{"formula": "Mg4Rh3Ni", "sg": "R-3m, #166", "xc": "HSE", "mean density of states in a window of roughly ±0.4 eV centred on EF [states/eV per atom]": 0.361}
{"formula": "La3Pt4Ga4", "sg": "C2/m, #12", "case": "substitutional gold on the platinum site (Au_Pt) (6-fold site), on 1 of 12 sublattice sites", "xc": "HSE", "mean density of states in a window of roughly ±0.4 eV centred on EF [states/eV per atom]": 0.410}
{"formula": "AuNbS3", "sg": "Cmcm", "case": "neutral H interstitial, 30-atom cell", "xc": "r²SCAN", "mean density of states in a window of roughly ±0.4 eV centred on EF [states/eV per atom]": 0.170}
{"formula": "SrMg2SnSi", "sg": "I4mm, #107", "case": "substitutional gallium on the tin site (Ga_Sn), on 1 of 5 sublattice sites", "xc": "HSE", "mean density of states in a window of roughly ±0.4 eV centred on EF [states/eV per atom]": 0.254}
{"formula": "Ca3GaO", "sg": "Pm-3m, #221", "case": "substitutional silicon on the gallium site (Si_Ga), on 1 of 7 sublattice sites", "xc": "GGA-PBEsol", "mean density of states in a window of roughly ±0.4 eV centred on EF [states/eV per atom]": 0.534}
{"formula": "Y2PtSi3", "sg": "P6/mmm, #191", "xc": "LDA", "mean density of states in a window of roughly ±0.4 eV centred on EF [states/eV per atom]": 0.339}
{"formula": "TiRu3O8", "sg": "P2/m, #10", "case": "neutral titanium antisite on the ruthenium site (Ti_Ru) (site 2 of 2), calculated in a cell of 48 atoms", "xc": "HSE03", "mean density of states in a window of roughly ±0.4 eV centred on EF [states/eV per atom]": 0.301}
{"formula": "HfCuAl5", "sg": "P4/mmm, #123", "case": "neutral hafnium monovacancy (V_Hf), calculated in a cell of 28 atoms", "xc": "GGA-PBEsol", "mean density of states in a window of roughly ±0.4 eV centred on EF [states/eV per atom]": 0.389}
{"formula": "Pd3AuSn2Sb6", "sg": "R-3, #148", "xc": "r²SCAN", "mean density of states in a window of roughly ±0.4 eV centred on EF [states/eV per atom]": 0.421}
{"formula": "TiCo6P4", "sg": "P-6m2, #187", "xc": "r²SCAN", "mean density of states in a window of roughly ±0.4 eV centred on EF [states/eV per atom]": 0.758}
{"formula": "Ta5MoN6", "sg": "P31m, #157", "case": "neutral nitrogen monovacancy (V_N) (next to 5 Ta), calculated in a cell of 36 atoms", "xc": "GGA-PBEsol", "mean density of states in a window of roughly ±0.4 eV centred on EF [states/eV per atom]": 0.283}
{"formula": "FePtNi2", "sg": "I4/mmm, #139", "xc": "r²SCAN", "mean density of states in a window of roughly ±0.4 eV centred on EF [states/eV per atom]": 0.604, "spin polarization around the Fermi energy [%]": -61.19, "maximum local spin moment [Bohr magnetons]": 3.365}
{"formula": "Cu7Sn", "sg": "Fm-3m, #225", "case": "neutral copper antisite on the tin site (Cu_Sn), calculated in a cell of 32 atoms", "xc": "BLYP", "mean density of states in a window of roughly ±0.4 eV centred on EF [states/eV per atom]": 0.286}
{"formula": "TaWS4", "sg": "R3m", "xc": "rVV10", "mean density of states in a window of roughly ±0.4 eV centred on EF [states/eV per atom]": 0.358}
{"formula": "Mn4Fe3Ni5", "sg": "Cm", "xc": "r²SCAN", "remark": "not the ground state", "mean density of states in a window of roughly ±0.4 eV centred on EF [states/eV per atom]": 0.635, "spin polarization around the Fermi energy [%]": -52.91, "maximum local spin moment [Bohr magnetons]": 3.707}
{"formula": "PdNb2S6", "sg": "C2/m, #12", "case": "substitutional nitrogen on the sulfur site (N_S) (site 1 of 3), on 1 of 18 sublattice sites", "xc": "HSEsol", "mean density of states in a window of roughly ±0.4 eV centred on EF [states/eV per atom]": 0.143}